Computed values

InCd₄Ba₂Si₃ (space group P-4m2) was studied in PBEsol, where its computed electronic band gap equals 0.00 eV.
Co₃Ru₅ (space group Im-3m) was studied in HISS, where its computed electronic band gap equals 0.00 eV.